Simulation summary

Q: What does DFT (r2SCAN) give for tetragonal Ta₂Mn₃Fe (P4/mmm)?
A: The net magnetic moment is 0.0 μB/atom.

Q: What does DFT (r2SCAN) give for monoclinic Ti₂B₂O₇ (C2/m)?
A: The shear modulus is 122 GPa and the Young's modulus is 313 GPa.

Task: estimate the DFT (r2SCAN) result for monoclinic Sc₄ZrN₂ (C2/m).
Answer: largest atomic moment 0.35 μB, magnetisation 0.00 T, size of the spin polarisation at Fermi level 0.00 % and lead of parallel spins over the best other order -5 meV per magnetic atom

Q: What does DFT (r2SCAN) give for Rh4O3 (Pmmm) (remark: the magnetic order is undecided)?
A: The net magnetic moment is 0.0 μB/atom.

Task: estimate the r2SCAN+rVV10 result for Fe7Ge (Im-3m).
Answer: formation energy -0.1 eV/atom

Task: estimate the r2SCAN+rVV10 result for monoclinic SbSe₂ (C2/m) (no spin).
Answer: volume 29 Å³/atom

Q: What does r2SCAN+rVV10 give for tetragonal Cs₂HgSnTe₄ (I4̄2m)?
A: The net magnetic moment is 0.0 μB/atom.

Task: estimate the r2SCAN+rVV10 result for SrInAlO4 (Pnma).
Answer: formation energy -2.8 eV/atom

Q: What does DFT (r2SCAN) give for monoclinic NaGd₄H₃Br₈ (Pm)?
A: The formation energy is -1.7 eV/atom.

Task: estimate the r2SCAN+U result for monoclinic FeScTaO₅ (P2₁).
Answer: volume 13 Å³/atom

Q: What does GW (G₀W₀@r2SCAN) give for SnGe7P16 (Pm)?
A: The calculated band gap is 1.9 eV.

Q: What does DFT (r2SCAN) give for BaZrNbSe5 (P-1)?
A: The formation energy is -1.6 eV/atom.

Q: What does r2SCAN+rVV10 give for triclinic Ge₃MoSe₆ (P1̄)?
A: The density is 5.16 g/cm³, the energy above competing phases is 68 meV/atom and the cohesive energy is 3.78 eV/atom.

Task: estimate the r2SCAN+rVV10 result for hexagonal Au₄MoTe₄ (P6₃/mmc).
Answer: net magnetic moment 0.0 μB/atom

Q: What does r2SCAN+U give for TaWO5 (P21/c)?
A: The density is 8.90 g/cm³ and the energy above competing phases is 35 meV/atom.

Task: estimate the r2SCAN+U result for ponomarevite (K₄Cu₄OCl₁₀) (remark: not an altermagnet, but too close in energy to one to be ranked).
Answer: spin polarisation of a current along its best direction 0.00 %, largest altermagnetic splitting 0.00 eV and mean altermagnetic splitting 0.000 eV

Q: What does hybrid DFT (HSE06) give for triclinic CoSc₂VN₄ (P1̄) (remark: the magnetic order is undecided)?
A: The largest atomic moment is 2.17 μB, the magnetisation is 0.00 T and the lead of parallel spins over the best other order is -7 meV per magnetic atom.

Q: What does DFT-PBEsol give for Nb2Fe (I4/mmm)?
A: The bulk modulus is 201 GPa.

Q: What does DFT (r2SCAN) give for Zr3NbRu4B8 (Pm)?
A: The formation energy is -0.7 eV/atom.

Task: estimate the r2SCAN+rVV10 result for monoclinic Ti₂VSiP₅ (P2₁/m).
Answer: net magnetic moment 0.0 μB/atom

Q: What does r2SCAN+U give for iseite (Mn₂Mo₃O₈)?
A: The calculated band gap is 2.0 eV.

Task: estimate the DFT (r2SCAN) result for orthorhombic BaY₂TiO₆ (Cmc2₁).
Answer: volume 16 Å³/atom

Q: What does r2SCAN+U give for monoclinic Ru₂VO₆ (C2/m)?
A: The net magnetic moment is 0.1 μB/atom.

Task: estimate the HSE06 fit to orders result for orthorhombic NiSO₄ (Cmcm) (transition: Néel).
Answer: mean-field Néel temperature by the fit to orders in HSE06 32 K, Curie-Weiss temperature by the fit to orders in HSE06 -33 K, magnon bandwidth by the fit to orders in HSE06 13 meV and magnon speed by the fit to orders in HSE06 5.0 km/s
In the lab, NiSO4 (Cmcm) shows a Curie-Weiss temperature of -79 K (Curie-Weiss fit to paramagnetic susceptibility).

Task: estimate the hybrid DFT (HSE06) result for monoclinic Sc₂IrO₅ (Cc).
Answer: largest atomic moment 0.30 μB, magnetisation 0.00 T and lead of parallel spins over the best other order -15 meV per magnetic atom

Q: What does DFT (r2SCAN) give for FeAl2Ge (Pmma)?
A: The density is 4.90 g/cm³, the energy above competing phases is 84 meV/atom, the cohesive energy is 4.04 eV/atom and the states at Fermi level is 0.09 per eV per atom.

Task: estimate the r2SCAN+rVV10 result for tetragonal LaNbSe₄ (I4̄2m).
Answer: formation energy -1.3 eV/atom

Task: estimate the DFT (r2SCAN) result for the (210) surface of Be4SiN4 (P-43m).
Answer: ionization energy 5.6 eV

Q: What does DFT (r2SCAN) give for the (10-10) surface of Mn6Si2B (P-62m)?
A: The work function is 4.1 eV.

Task: estimate the G0W0 with the Bethe-Salpeter equation (from r2SCAN) result for Cs2Mg2Be3F12 (P213).
Answer: calculated optical gap by G0W0 and the Bethe-Salpeter equation 11.47 eV, energy of the lowest direct exciton by G0W0 and the Bethe-Salpeter equation 11.48 eV and calculated binding energy of the exciton that the optical gap counts 1.26 eV

Task: estimate the DFT (r2SCAN) result for tetragonal FeGe (P4/mmm).
Answer: density 8.43 g/cm³, energy above competing phases 346 meV/atom, cohesive energy 3.98 eV/atom and states at Fermi level 0.52 per eV per atom

Task: estimate the DFT (r2SCAN) result for cubic Ta (Fm3̄m).
Answer: calculated band gap 0.0 eV
In experiments on Ta (Im-3m), the band gap is 0 eV (a metal, no gap).